Formula & Symmetry & Case & Functional & Remark & Result \\
\hline
Au$_{3}$Zn (R2) & - & r2SCAN-optimized geometry, lattice parameters a > b > c & r2SCAN meta-GGA & - & ballistic conductance per unit area across the (001) plane 0.404 ×10¹⁵ S/m²; ballistic conductance per unit area across the (100) plane 0.348 ×10¹⁵ S/m²; ballistic conductance per unit area across the (010) plane 0.416 ×10¹⁵ S/m²; ballistic conductance per unit area across the (110) plane 0.416 ×10¹⁵ S/m²; ballistic conductance per unit area across the (101) plane 0.403 ×10¹⁵ S/m²; ballistic conductance per unit area across the (011) plane 0.422 ×10¹⁵ S/m² \\
LiRh3 & Imm2 & r2SCAN structure, axes a < c < b & r2SCAN meta-GGA & - & ballistic conductance per unit area across the (111) plane 1.31 ×10¹⁵ S/m² \\
Nb5N6 & P63/mcm & r2SCAN structure & r2SCAN meta-GGA & - & ballistic conductance per unit area across the (0001) plane 0.453 ×10¹⁵ S/m²; ballistic conductance per unit area across the (10-10) plane 0.362 ×10¹⁵ S/m²; ballistic conductance per unit area across the (11-20) plane 0.364 ×10¹⁵ S/m²; ballistic conductance per unit area across the (10-11) plane 0.399 ×10¹⁵ S/m² \\
NbPdSi & Pnma & r2SCAN structure, axes b < a < c & HSE06 hybrid DFT & - & ballistic conductance per unit area across the (111) plane 0.376 ×10¹⁵ S/m² \\
BaIr2P2 & I4/mmm & r2SCAN structure & GGA-PBEsol & - & ballistic conductance per unit area across the (001) plane 0.502 ×10¹⁵ S/m²; ballistic conductance per unit area across the (100) plane 0.512 ×10¹⁵ S/m²; ballistic conductance per unit area across the (110) plane 0.500 ×10¹⁵ S/m²; ballistic conductance per unit area across the (101) plane 0.516 ×10¹⁵ S/m²; ballistic conductance per unit area across the (111) plane 0.505 ×10¹⁵ S/m² \\
hcp Sr & P63/mmc & r2SCAN structure & r2SCAN meta-GGA & - & ballistic conductance per unit area across the (0001) plane 0.318 ×10¹⁵ S/m²; ballistic conductance per unit area across the (10-10) plane 0.218 ×10¹⁵ S/m²; ballistic conductance per unit area across the (11-20) plane 0.225 ×10¹⁵ S/m²; ballistic conductance per unit area across the (10-11) plane 0.263 ×10¹⁵ S/m² \\
Heusler Cu$_{2}$InSc & Fm-3m, cubic & - & GGA-PBEsol & not checked against measurements & ballistic conductance per unit area across the (001) plane 0.546 ×10¹⁵ S/m²; ballistic conductance per unit area across the (110) plane 0.557 ×10¹⁵ S/m²; ballistic conductance per unit area across the (111) plane 0.594 ×10¹⁵ S/m²; mean ballistic G/A, averaged over all planes 0.568 ×10¹⁵ S/m² \\
beta1-NiZn & - & structure optimized with r2SCAN & HSE06 hybrid DFT & - & ballistic conductance per unit area across the (001) plane 1.05 ×10¹⁵ S/m²; ballistic conductance per unit area across the (100) plane 0.672 ×10¹⁵ S/m²; ballistic conductance per unit area across the (110) plane 0.576 ×10¹⁵ S/m²; ballistic conductance per unit area across the (101) plane 0.778 ×10¹⁵ S/m²; ballistic conductance per unit area across the (111) plane 0.730 ×10¹⁵ S/m² \\
zirconium cobalt arsenide (Zr$_{6}$CoAs$_{2}$) & P-62m, hexagonal & structure optimized with r2SCAN & LAK & - & ballistic conductance per unit area across the (0001) plane 0.770 ×10¹⁵ S/m²; ballistic conductance per unit area across the (10-10) plane 0.255 ×10¹⁵ S/m²; ballistic conductance per unit area across the (11-20) plane 0.257 ×10¹⁵ S/m²; ballistic conductance per unit area across the (10-11) plane 0.688 ×10¹⁵ S/m² \\
TiRuSi & Pnma & r2SCAN structure, axes b < a < c & r2SCAN meta-GGA & - & ballistic conductance per unit area across the (001) plane 0.126 ×10¹⁵ S/m²; ballistic conductance per unit area across the (100) plane 0.102 ×10¹⁵ S/m²; ballistic conductance per unit area across the (010) plane 0.130 ×10¹⁵ S/m²; ballistic conductance per unit area across the (110) plane 0.122 ×10¹⁵ S/m²; ballistic conductance per unit area across the (101) plane 0.115 ×10¹⁵ S/m²; ballistic conductance per unit area across the (011) plane 0.135 ×10¹⁵ S/m² \\
CsCl-type CaPd & - & structure optimized with r2SCAN & r2SCAN meta-GGA & - & ballistic conductance per unit area across the (001) plane 0.394 ×10¹⁵ S/m²; ballistic conductance per unit area across the (110) plane 0.442 ×10¹⁵ S/m²; ballistic conductance per unit area across the (111) plane 0.451 ×10¹⁵ S/m² \\
ScFeB4 & Pbam & r2SCAN structure, axes c < a < b & r2SCAN meta-GGA & - & ballistic conductance per unit area across the (001) plane 0.286 ×10¹⁵ S/m²; ballistic conductance per unit area across the (100) plane 0.307 ×10¹⁵ S/m²; ballistic conductance per unit area across the (010) plane 0.328 ×10¹⁵ S/m²; ballistic conductance per unit area across the (110) plane 0.311 ×10¹⁵ S/m²; ballistic conductance per unit area across the (101) plane 0.297 ×10¹⁵ S/m²; ballistic conductance per unit area across the (011) plane 0.290 ×10¹⁵ S/m² \\
α-zirconium diantimonide & - & structure optimized with r2SCAN, axes chosen so that b > a > c & HSE06 hybrid DFT & - & ballistic conductance per unit area across the (001) plane 0.0801 ×10¹⁵ S/m²; ballistic conductance per unit area across the (100) plane 0.0630 ×10¹⁵ S/m²; ballistic conductance per unit area across the (010) plane 0.107 ×10¹⁵ S/m²; ballistic conductance per unit area across the (110) plane 0.0773 ×10¹⁵ S/m²; ballistic conductance per unit area across the (101) plane 0.0797 ×10¹⁵ S/m²; ballistic conductance per unit area across the (011) plane 0.0829 ×10¹⁵ S/m² \\
bismuth platinum selenide (BiPtSe) & P2$_{1}$3, cubic & structure optimized with r2SCAN & r2SCAN meta-GGA & - & ballistic conductance per unit area across the (001) plane 0.367 ×10¹⁵ S/m²; ballistic conductance per unit area across the (110) plane 0.341 ×10¹⁵ S/m²; ballistic conductance per unit area across the (111) plane 0.350 ×10¹⁵ S/m² \\
scandium ruthenium phosphide (ScRuP) & P-62m, hexagonal & structure optimized with r2SCAN & r2SCAN + SOC & - & ballistic conductance per unit area across the (0001) plane 0.811 ×10¹⁵ S/m²; ballistic conductance per unit area across the (10-10) plane 0.137 ×10¹⁵ S/m²; ballistic conductance per unit area across the (11-20) plane 0.136 ×10¹⁵ S/m²; ballistic conductance per unit area across the (10-11) plane 0.688 ×10¹⁵ S/m² \\
calcium nickel silicide (CaNi$_{2}$Si$_{2}$) & I4/mmm, tetragonal & - & HSE06 hybrid DFT & not checked against measurements; this method has a lower state, which isn't used & ballistic conductance per unit area across the (001) plane 0.677 ×10¹⁵ S/m²; ballistic conductance per unit area across the (100) plane 0.831 ×10¹⁵ S/m²; ballistic conductance per unit area across the (110) plane 0.794 ×10¹⁵ S/m²; ballistic conductance per unit area across the (101) plane 0.832 ×10¹⁵ S/m²; ballistic conductance per unit area across the (111) plane 0.806 ×10¹⁵ S/m²; mean ballistic G/A, averaged over all planes 0.800 ×10¹⁵ S/m² \\
TaSn2 & Fddd & r2SCAN structure, axes a < b < c & r2SCAN + SOC & - & ballistic conductance per unit area across the (111) plane 0.382 ×10¹⁵ S/m² \\
Y-Pd-Ga compound YPd$_{2}$Ga & Pnma, orthorhombic & r2SCAN-optimized geometry, lattice parameters a > b > c & r2SCAN + SOC & - & ballistic conductance per unit area across the (001) plane 0.357 ×10¹⁵ S/m²; ballistic conductance per unit area across the (100) plane 0.364 ×10¹⁵ S/m²; ballistic conductance per unit area across the (010) plane 0.560 ×10¹⁵ S/m²; ballistic conductance per unit area across the (110) plane 0.493 ×10¹⁵ S/m²; ballistic conductance per unit area across the (101) plane 0.365 ×10¹⁵ S/m²; ballistic conductance per unit area across the (011) plane 0.461 ×10¹⁵ S/m² \\
Ca-Ir compound Ca$_{5}$Ir & Pnma, orthorhombic & structure optimized with r2SCAN, axes chosen so that b > a > c & LAK & - & ballistic conductance per unit area across the (111) plane 0.249 ×10¹⁵ S/m² \\
magnesium nickel boride (MgNi$_{3}$B$_{2}$) & P6$_{4}$22, hexagonal & structure optimized with r2SCAN & r2SCAN meta-GGA & - & ballistic conductance per unit area across the (0001) plane 0.225 ×10¹⁵ S/m²; ballistic conductance per unit area across the (10-10) plane 0.143 ×10¹⁵ S/m²; ballistic conductance per unit area across the (11-20) plane 0.145 ×10¹⁵ S/m²; ballistic conductance per unit area across the (10-11) plane 0.171 ×10¹⁵ S/m² \\
antiperovskite CTlY$_{3}$ & - & structure optimized with r2SCAN & r2SCAN + SOC & its Fermi surface is small, so slight doping could change this greatly & ballistic conductance per unit area across the (001) plane 0.0140 ×10¹⁵ S/m²; ballistic conductance per unit area across the (110) plane 0.0132 ×10¹⁵ S/m²; ballistic conductance per unit area across the (111) plane 0.0134 ×10¹⁵ S/m² \\
Pt2CdZn & P4/mmm & - & HSE06 hybrid DFT & not checked against measurements & ballistic conductance per unit area across the (001) plane 0.751 ×10¹⁵ S/m²; ballistic conductance per unit area across the (100) plane 0.613 ×10¹⁵ S/m²; ballistic conductance per unit area across the (110) plane 0.547 ×10¹⁵ S/m²; ballistic conductance per unit area across the (101) plane 0.602 ×10¹⁵ S/m²; ballistic conductance per unit area across the (111) plane 0.570 ×10¹⁵ S/m²; mean ballistic G/A, averaged over all planes 0.626 ×10¹⁵ S/m² \\
cementite-type PPd$_{3}$ & - & structure optimized with r2SCAN, axes chosen so that b > a > c & HSE06 hybrid DFT & - & ballistic conductance per unit area across the (001) plane 0.440 ×10¹⁵ S/m²; ballistic conductance per unit area across the (100) plane 0.445 ×10¹⁵ S/m²; ballistic conductance per unit area across the (010) plane 0.383 ×10¹⁵ S/m²; ballistic conductance per unit area across the (110) plane 0.443 ×10¹⁵ S/m²; ballistic conductance per unit area across the (101) plane 0.431 ×10¹⁵ S/m²; ballistic conductance per unit area across the (011) plane 0.421 ×10¹⁵ S/m² \\
yttrium tungsten boride (Y$_{3}$WB$_{7}$) & Cmcm, orthorhombic & r2SCAN-optimized geometry with lattice parameters a < c < b & GGA-PBEsol & - & ballistic conductance per unit area across the (111) plane 0.124 ×10¹⁵ S/m² \\
Ta-Sn compound Ta$_{3}$Sn & Pm-3n, cubic & structure optimized with r2SCAN & GGA-PBEsol & - & ballistic conductance per unit area across the (001) plane 0.683 ×10¹⁵ S/m²; ballistic conductance per unit area across the (110) plane 0.730 ×10¹⁵ S/m²; ballistic conductance per unit area across the (111) plane 0.744 ×10¹⁵ S/m² \\
marcasite-type cobalt diantimonide & - & structure optimized with r2SCAN, axes chosen so that b > a > c & LAK & - & ballistic conductance per unit area across the (111) plane 0.360 ×10¹⁵ S/m² \\
ullmannite-type NiSbSe & - & structure optimized with r2SCAN & r2SCAN meta-GGA & - & ballistic conductance per unit area across the (001) plane 0.349 ×10¹⁵ S/m²; ballistic conductance per unit area across the (110) plane 0.318 ×10¹⁵ S/m²; ballistic conductance per unit area across the (111) plane 0.324 ×10¹⁵ S/m² \\
MAX-phase V$_2$GaC & - & r2SCAN structure & HSE06 hybrid DFT & - & ballistic conductance per unit area across the (0001) plane 0.415 ×10¹⁵ S/m²; ballistic conductance per unit area across the (10-10) plane 0.690 ×10¹⁵ S/m²; ballistic conductance per unit area across the (11-20) plane 0.691 ×10¹⁵ S/m²; ballistic conductance per unit area across the (10-11) plane 0.687 ×10¹⁵ S/m² \\
Sr-Au-In compound SrAuIn & Pnma, orthorhombic & crystal structure from r2SCAN, cell edges b, a, c in order of increasing length & GGA-PBEsol & - & ballistic conductance per unit area across the (111) plane 0.313 ×10¹⁵ S/m² \\
C15 Pd$_{2}$Sr & - & structure optimized with r2SCAN & LAK & - & ballistic conductance per unit area across the (001) plane 0.257 ×10¹⁵ S/m²; ballistic conductance per unit area across the (110) plane 0.257 ×10¹⁵ S/m²; ballistic conductance per unit area across the (111) plane 0.266 ×10¹⁵ S/m² \\
Chevrel phase InMo$_{6}$Se$_{8}$ & - & structure optimized with r2SCAN & GGA-PBEsol & - & ballistic conductance per unit area across the (0001) plane 0.179 ×10¹⁵ S/m²; ballistic conductance per unit area across the (10-10) plane 0.175 ×10¹⁵ S/m²; ballistic conductance per unit area across the (11-20) plane 0.176 ×10¹⁵ S/m²; ballistic conductance per unit area across the (10-11) plane 0.178 ×10¹⁵ S/m² \\
Na-Au-In compound NaAuIn$_{2}$ & Cmcm, orthorhombic & r2SCAN-optimized geometry with lattice parameters a < c < b & HSE06 hybrid DFT & - & ballistic conductance per unit area across the (001) plane 0.453 ×10¹⁵ S/m²; ballistic conductance per unit area across the (100) plane 0.464 ×10¹⁵ S/m²; ballistic conductance per unit area across the (010) plane 0.308 ×10¹⁵ S/m²; ballistic conductance per unit area across the (110) plane 0.442 ×10¹⁵ S/m²; ballistic conductance per unit area across the (101) plane 0.446 ×10¹⁵ S/m²; ballistic conductance per unit area across the (011) plane 0.403 ×10¹⁵ S/m² \\